Formula & Symmetry & System & Theory & Calculated largest gap near EF [eV] & Calculated gap between the highest occupied and lowest unoccupied levels [eV] \\
\hline
RbGaPH & P3m1 & - & DD-RSH-CAM & 2.939 & 2.939 \\
In8PAs6Sb & Fmm2 & neutral In vacancy (next to 3 As and 1 Sb), 32-atom cell & HSE06 & 0.293 & 0.000 \\